SnGeSi2 [I-42d]; r²SCAN; formation energy from the elements 0.1 eV/atom